TiNbWAl in P4mm, No. 99 by PET-OMat-S (machine-learned potential) → min. optical phonon freq. at Γ (imag. as negative) 157.4 cm-1
Cs4TeHI in I4mm by PET-OMat-S (machine-learned potential) → single-crystal elastic constant C44 4.46 GPa, Poisson's ratio from the Hill-averaged bulk and shear moduli 0.278, longitudinal sound speed in the polycrystalline material 2.033 km s⁻¹, aggregate shear-wave velocity V_S 1.128 km s⁻¹, Debye temperature derived from elastic moduli 101.9 K
K2CuSb in Cmcm, No. 63, cesium substituting for potassium, 1 of 16 replaced by r2SCAN meta-GGA → theoretical largest spacing between adjacent energy levels near the Fermi level 1.316 eV, theoretical occupied-unoccupied gap 1.316 eV
TiWMoAl (1 1 0) in F-43m, No. 216, 8.8 Å thin film by HSE06 hybrid DFT → average DOS within approximately ±0.2 eV of the Fermi level 0.396 states/eV per atom
NbAu4Ag (1 1 0) in P4/mmm, No. 123, 8.1 Å thin film by DFT (PBEsol) → average DOS within approximately ±0.2 eV of the Fermi level 0.609 states/eV per atom
ordered AgBTe0.25S0.25Se1.5 in P1, No. 1 by HSE06 hybrid DFT (remark: doubtful: it includes the strain energy of another functional's geometry) → E_mix (ref. Ag2B2SSe3 and Ag2B2TeSe3, both P1) -1.507 meV/atom
Sc2IrCoGa4 in Amm2, No. 38 by HSE06 hybrid DFT → average DOS within approximately ±0.2 eV of the Fermi level 0.499 states/eV per atom
ordered Cd0.5Zn0.5S0.625Te0.375 in P3m1, No. 156, chlorine substituting for sulfur (site 5 of 5), 1 of 15 replaced by DFT-LDA (remark: doubtful: it includes the strain energy of another functional's geometry) → substitution energy E_sub 0.8 eV
CaMoO4 in I41/amd, (110) surface, 5.2 Å film by DFT (PBEsol) → E_vac − E_CBM 3.6 eV
GaSe, tellurium substituting for selenium (site 1 of 3) in a sheet, 1 of 18 replaced by mTASK (remark: doubtful) → valence band maximum below the vacuum level 5.7 eV
Ga6PAs2Sb3 in P3m1, neutral O interstitial, 48-atom cell by DFT (PBEsol) → greatest distance moved by any host atom 0.588 Å
MgYAlGe2 in P3m1, (11-20) surface, 4.2 Å film by DFT-LDA → valence band maximum below the vacuum level 4.4 eV
RuB in P-6m2, No. 187 by LDA (VWN)+SOC → average DOS within approximately ±0.4 eV of the Fermi level 0.318 states/eV per atom
MgCo6P4 in P-6m2, No. 187, chlorine substituting for phosphorus (9-fold site), 1 of 12 replaced by r2SCAN meta-GGA → substitution energy E_sub 5.1 eV
wurtzite CuH (11-20), 4.2 Å thin film by rSCAN (remark: doubtful: it includes the strain energy of another functional's geometry) → surface energy 0.6 J/m^2
CaLaRu2Sn2 in P4mm, No. 99, bismuth substituting for tin (site 2 of 2), 1 of 8 replaced by OFR2 (remark: doubtful: it includes the strain energy of another functional's geometry) → substitution energy E_sub 0.3 eV